With r2SCAN+D3(BJ), we obtain for PbGeP$_2$ [P3m1, #156] ((0001) plane strained biaxially by -2.4%) a unit-cell parameter a of 3.709 angstrom, a cell parameter along the c axis of 8.748 angstrom, a crystallographic density D$_x$ of 5.445 g/cc, an avg. NN distance r$_{NN}$ of 2.387 angstrom, a minimum first-shell distance around P of 2.284 angstrom and a d$_{max}$ from P to its first coordination shell of 2.369 angstrom.